Calculations on B substituting for C (site 2 of 2) in SnC3O8 [C2] (1 in 6) with vdW-DF2 (remark: doubtful: it includes the strain energy of another functional's geometry) yield a substitution energy of -3.69 eV.
With LDA, we obtain for Cl substituting for Se (site 1 of 2) in Cd3Hg3Se2Te4 [P1] (1 in 4) (remark: doubtful: it includes the strain energy of another functional's geometry) a substitution energy of 0.12 eV.